Simulation summary

formula & symmetry & method & static relative permittivity & expt. \\
\hline
silicon(IV) oxide & C2 & DFT (PBEsol) & 3.9 & SiO2 (amorphous): static permittivity 3.9 (298 K) \\